Calculated properties

PBEsol+SOC gives RbK3Po2 (P-4m2) (remark: doubtful: it includes the strain energy of another functional's geometry) a mixing energy relative to K2Po and Rb2Po in the Fm-3m structure of 3.400 meV per atom.